Computed values

Q: What does r²SCAN ΔSCF on r²SCAN+rVV10 geometries give for a C atom (in C2H5S; bonded to 2 H, C and S) of the adsorbed product of the step OH* + EtSH → SEt* + H2O on α-cristobalite SiO<sub>2</sub> (101) with silanol number α<sub>OH</sub> = 4.9 nm⁻² (single silanols) (areal coverage of 0.61 per square nanometer) (remark: its lab check passed, but had no case like this; the product may have lower forms)?
A: The core-level C 1s binding energy (from the vacuum level of the adsorbate-free surface, calibrated to one measured line) is 291.26 eV.